An O atom (bonded to 4 In; 2.67 Å from the defect) at an O vacancy holding two H (charge +2; as one H on metal and a hydroxyl; the missing O was bonded to 3 In; nearest metals In at 2.0 Å, In at 2.3 Å, In at 2.6 Å, In at 2.9 Å and In at 3.3 Å) in a-InGaZnO (In:Ga:Zn = 5:1:6) was studied in r²SCAN (remark: such values missed their lab check; a learned potential made the glass), where its ¹⁷O quadrupole coupling constant (C_Q) equals 2.60 MHz and its η (EFG) equals 0.41.
Within LAK on r2SCAN geometries, an O atom (bonded to 1 In, 1 Ga and 2 Zn; 3.93 Å from the defect) at an O vacancy holding one H (charge +1; as H on metal; the missing O was bonded to 1 In, 1 Ga and 2 Zn; nearest metals Zn at 1.6 Å, In at 2.0 Å, Ga at 2.5 Å, Zn at 3.1 Å and Zn at 3.3 Å) in a-InGaZnO (In:Ga:Zn = 1:1:2) (remark: such values missed their lab check; a learned potential made the glass; includes a lasting rearrangement of the glass) is found to have a ¹⁷O quadrupole coupling constant (C_Q) of 2.38 MHz.
Within HSE06 on r2SCAN geometries, an O atom (bonded to 2 In and 2 Zn at 1.91 to 2.15 Å) in reduced-density amorphous InGaZnO$_4$ (ρ = 4.75 g cm⁻³) (undefected host, quenched structure no. 1) (remark: such values missed their lab check; a learned potential made the glass) is found to have a ¹⁷O quadrupole coupling constant (C_Q) of 1.26 MHz.
An O atom (bonded to 1 In and 2 Ga; 3.34 Å from the defect) at interstitial H (charge +1; as a hydroxyl; nearest metals Ga at 2.4 Å, Ga at 2.5 Å, In at 2.6 Å, In at 2.9 Å and In at 3.1 Å) in amorphous In-Ga-O with In:Ga = 1:2 was studied in LAK on r2SCAN geometries (remark: such values missed their lab check; a learned potential made the glass), where its ¹⁷O quadrupole coupling constant (C_Q) equals 4.52 MHz.
An O atom (bonded to 3 In; to 4 In without the defect; 3.20 Å from the defect) at an O vacancy (charge +2; the missing O was bonded to 2 In and 1 Ga; nearest metals In at 2.0 Å, In at 2.2 Å, Ga at 2.3 Å, In at 3.6 Å and Zn at 3.8 Å) in amorphous In-Ga-Zn oxide (In:Ga:Zn = 10:1:1) was studied in r²SCAN (remark: such values missed their lab check; a learned potential made the glass; includes a lasting rearrangement of the glass), where its ¹⁷O quadrupole coupling constant (C_Q) equals 4.63 MHz and its η (EFG) equals 0.59.
Within HSE06 on r2SCAN geometries, an O atom (bonded to 4 In at 2.08 to 2.56 Å) in In$_2$O$_3$ with an amorphous structure (undefected host, quenched structure no. 1) (remark: such values missed their lab check; a learned potential made the glass) is found to have a ¹⁷O quadrupole coupling constant (C_Q) of 3.14 MHz.
Within HSE06 on r2SCAN geometries, an O atom (bonded to 1 In, 1 Ga and 1 Zn; 3.58 Å from the defect) at an O vacancy holding two H (charge +2; as one H on metal and a hydroxyl; the missing O was bonded to 2 In and 2 Zn; nearest metals In at 2.2 Å, In at 2.6 Å, Zn at 2.7 Å, Zn at 3.0 Å and In at 3.8 Å) in a-InGaZnO (In:Ga:Zn = 2:1:2) (remark: such values missed their lab check; a learned potential made the glass; the structure isn't a minimum in HSE06) is found to have a ¹⁷O quadrupole coupling constant (C_Q) of 5.02 MHz.
Within r²SCAN, an O atom (bonded to 3 In and 1 Zn; 3.93 Å from the defect) at interstitial H (charge -1; as a hydroxyl; nearest metals In at 2.6 Å, In at 2.7 Å, In at 3.0 Å, Zn at 3.0 Å and In at 3.2 Å) in a-InGaZnO (In:Ga:Zn = 4:2:3) (remark: such values missed their lab check; a learned potential made the glass; metals trap two of the electrons, and in HSE06 such forms are almost never as stable as charge +1; the sign means little, as η is near 1) is found to have a ¹⁷O quadrupole coupling constant (C_Q) of 1.98 MHz and a η (EFG) of 0.94.
An O atom (bonded to 3 Ga; 3.57 Å from the defect) at interstitial H (charge -1; as H on metal; nearest metals In at 1.8 Å, In at 1.9 Å, Ga at 2.8 Å, Ga at 3.0 Å and Ga at 3.7 Å) in amorphous In-Ga oxide (In:Ga = 3:1) was studied in HSE06 on r2SCAN geometries (remark: such values missed their lab check; a learned potential made the glass; usually not the lowest form at this charge), where its ¹⁷O quadrupole coupling constant (C_Q) equals 3.80 MHz.
An O atom (bonded to 2 In and 1 Zn; 2.72 Å from the defect) at an O vacancy (charge +2; the missing O was bonded to 1 In and 2 Zn; nearest metals In at 2.4 Å, Zn at 2.4 Å, Zn at 2.7 Å, In at 3.6 Å and In at 3.7 Å) in amorphous In-Zn-O with In:Zn = 5:1 was studied in LAK on r2SCAN geometries (remark: such values missed their lab check; a learned potential made the glass), where its ¹⁷O quadrupole coupling constant (C_Q) equals 4.38 MHz.
Within HSE06 on r2SCAN geometries, an O atom (neighbours Ga at 1.82 Å (which has 5 O), Zn at 1.89 Å (4 O), Zn at 1.99 Å (3 O); 2.48 Å from the defect) at an O vacancy (charge 0; the missing O was bonded to 2 Ga and 2 Zn; nearest metals Zn at 1.6 Å, Ga at 1.6 Å, Zn at 2.2 Å, Ga at 2.3 Å and Ga at 3.2 Å) in amorphous Ga-Zn-O with Ga:Zn = 5:1 (remark: such values missed their lab check; a learned potential made the glass) is found to have a ¹⁷O quadrupole coupling constant (C_Q) of -5.15 MHz and a η (EFG) of 0.84.
Within r²SCAN, an O atom (bonded to 2 In and 1 Ga; 3.61 Å from the defect) at an O vacancy holding one H (charge +1; as H on metal; the missing O was bonded to 1 In and 2 Ga; nearest metals Ga at 2.1 Å, Ga at 2.5 Å, In at 3.1 Å, Ga at 3.2 Å and Ga at 3.6 Å) in amorphous In-Ga-O with In:Ga = 2:1 (remark: such values missed their lab check; a learned potential made the glass) is found to have a ¹⁷O quadrupole coupling constant (C_Q) of 5.93 MHz and a η (EFG) of 0.19.
An O atom (bonded to 3 In and 1 Ga at 1.86 to 2.50 Å) in a-InGaZnO (In:Ga:Zn = 3:1:1) (undefected host, quenched structure no. 1) was studied in r²SCAN (remark: such values missed their lab check; a learned potential made the glass), where its ¹⁷O quadrupole coupling constant (C_Q) equals -3.26 MHz and its η (EFG) equals 0.51.
Within HSE06 on r2SCAN geometries, an O atom (bonded to 2 In and 1 Zn; 3.02 Å from the defect) at an O vacancy (charge +2; the missing O was bonded to 4 In; nearest metals In at 2.3 Å, In at 2.3 Å, In at 2.3 Å, In at 2.5 Å and In at 3.3 Å) in amorphous In-Zn-O with In:Zn = 1:1 (remark: such values missed their lab check; a learned potential made the glass; the structure isn't a minimum in HSE06; includes a lasting rearrangement of the glass) is found to have a ¹⁷O quadrupole coupling constant (C_Q) of 5.40 MHz.
An O atom (bonded to 1 In, 2 Ga and 1 Zn; 3.04 Å from the defect) at interstitial H (charge +1; as a hydroxyl; nearest metals Ga at 2.4 Å, Ga at 2.4 Å, Zn at 2.4 Å, Ga at 2.7 Å and Zn at 2.9 Å) in a-InGaZnO (In:Ga:Zn = 1:2:1) was studied in r²SCAN (remark: such values missed their lab check; a learned potential made the glass), where its ¹⁷O quadrupole coupling constant (C_Q) equals -1.77 MHz and its η (EFG) equals 0.69.
Within LAK on r2SCAN geometries, an O atom (bonded to 1 In, 1 Ga and 1 Zn at 1.78 to 2.06 Å) in a-InGaZnO (In:Ga:Zn = 2:1:1) (undefected host, quenched structure no. 5) (remark: such values missed their lab check; a learned potential made the glass) is found to have a ¹⁷O quadrupole coupling constant (C_Q) of 5.13 MHz.
An O atom (bonded to 4 In; 3.12 Å from the defect) at an O vacancy (charge +2; the missing O was bonded to 3 In and 1 Zn; nearest metals Zn at 1.9 Å, In at 2.3 Å, In at 2.6 Å, In at 2.7 Å and In at 3.2 Å) in amorphous In-Zn-O with In:Zn = 2:1 was studied in r²SCAN (remark: such values missed their lab check; a learned potential made the glass), where its ¹⁷O quadrupole coupling constant (C_Q) equals -1.66 MHz and its η (EFG) equals 0.33.
Within HSE06 on r2SCAN geometries, an O atom (bonded to 3 Ga at 1.83 to 1.99 Å) in a-InGaZnO (In:Ga:Zn = 1:4:1) (undefected host, quenched structure no. 1) (remark: such values missed their lab check; a learned potential made the glass) is found to have a ¹⁷O quadrupole coupling constant (C_Q) of 5.54 MHz.
Within HSE06 on r2SCAN geometries, an O atom (bonded to 3 Ga; 3.82 Å from the defect) at interstitial H (charge +1; as a hydroxyl; nearest metals Ga at 2.5 Å, Ga at 2.6 Å, Ga at 2.9 Å, Ga at 3.0 Å and Ga at 3.3 Å) in amorphous Ga2O3 (remark: such values missed their lab check; a learned potential made the glass) is found to have a ¹⁷O quadrupole coupling constant (C_Q) of 5.74 MHz.
An O atom (bonded to 4 In; 3.20 Å from the defect) at an O vacancy holding one H (charge -1; as H on metal; the missing O was bonded to 3 In and 1 Zn; nearest metals Zn at 1.6 Å, In at 2.1 Å, In at 2.2 Å, In at 3.6 Å and In at 3.7 Å) in a-InGaZnO (In:Ga:Zn = 4:1:1) was studied in LAK on r2SCAN geometries (remark: such values missed their lab check; a learned potential made the glass; it may ionize in a larger cell; metals trap two of the electrons, and in HSE06 such forms are almost never as stable as charge +1; includes a lasting rearrangement of the glass), where its ¹⁷O quadrupole coupling constant (C_Q) equals -2.63 MHz.
Within HSE06 on r2SCAN geometries, an O atom (bonded to 1 In and 2 Ga; 3.81 Å from the defect) at an O vacancy holding one H (charge +1; as H on metal; the missing O was bonded to 1 In, 1 Ga and 1 Zn; nearest metals Zn at 1.8 Å, In at 2.2 Å, Ga at 2.7 Å, Zn at 3.3 Å and Zn at 3.7 Å) in a-InGaZnO (In:Ga:Zn = 1:3:2) (remark: such values missed their lab check; a learned potential made the glass) is found to have a ¹⁷O quadrupole coupling constant (C_Q) of 6.29 MHz.
An O atom (bonded to 3 Ga; 2.88 Å from the defect) at an O vacancy holding one H (charge +1; as H on metal; the missing O was bonded to 2 Ga and 2 Zn; nearest metals Ga at 1.8 Å, Zn at 2.1 Å, Ga at 2.4 Å, Zn at 2.6 Å and Ga at 3.4 Å) in amorphous Ga-Zn-O with Ga:Zn = 2:1 was studied in HSE06 on r2SCAN geometries (remark: such values missed their lab check; a learned potential made the glass), where its ¹⁷O quadrupole coupling constant (C_Q) equals 6.35 MHz.
An O atom (bonded to 1 In and 3 Zn; 2.46 Å from the defect) at an O vacancy holding two H (charge 0; as two H on metals; the missing O was bonded to 3 In and 1 Zn; nearest metals In at 2.1 Å, Zn at 2.1 Å, In at 2.2 Å, In at 2.6 Å and Zn at 2.9 Å) in amorphous In-Zn oxide (In:Zn = 1:3) was studied in r²SCAN (remark: such values missed their lab check; a learned potential made the glass), where its ¹⁷O quadrupole coupling constant (C_Q) equals 1.72 MHz and its η (EFG) equals 0.70.
An O atom (bonded to 3 In and 1 Ga; to 2 In and 1 Ga without the defect; 3.25 Å from the defect) at interstitial H (charge -1; as a hydroxyl; nearest metals In at 2.6 Å, In at 2.7 Å, Ga at 2.8 Å, In at 2.8 Å and In at 3.0 Å) in amorphous In-Ga-O with In:Ga = 1:1 was studied in LAK on r2SCAN geometries (remark: such values missed their lab check; a learned potential made the glass; the structure isn't a minimum in HSE06; metals trap two of the electrons, and in HSE06 such forms are almost never as stable as charge +1; includes a lasting rearrangement of the glass), where its ¹⁷O quadrupole coupling constant (C_Q) equals -1.99 MHz.
An O atom (bonded to 1 In and 3 Zn; to 1 In and 2 Zn without the defect; 2.58 Å from the defect) at an O vacancy holding one H (charge +1; as H on metal; the missing O was bonded to 2 In and 2 Zn; nearest metals Zn at 1.8 Å, In at 2.1 Å, In at 2.5 Å, Zn at 2.6 Å and In at 3.1 Å) in a-InGaZnO (In:Ga:Zn = 3:1:2) was studied in r²SCAN (remark: such values missed their lab check; a learned potential made the glass), where its ¹⁷O quadrupole coupling constant (C_Q) equals -3.39 MHz and its η (EFG) equals 0.80.
An O atom (bonded to 1 In and 3 Zn at 1.98 to 2.27 Å) in a-InGaZnO (In:Ga:Zn = 1:1:4) (undefected host, quenched structure no. 4) was studied in r2SCAN with semicore states (remark: such values missed their lab check; a learned potential made the glass; the sign means little, as η is near 1), where its ¹⁷O quadrupole coupling constant (C_Q) equals -2.10 MHz.